interface between bcc W(110) and C40-type VSi₂(0001), sequence from the lowest layer up, 10:4 near-coincidence of surface cells, strains within 0.5%, 4° rotation between one crystal's close-packed rows and the next's / r2SCAN (remark: an idealized interface) / net Bader charge per unit area of the lower W: 0.6 e/nm² / areal net Bader charge of the upper VSi₂: -0.6 e/nm²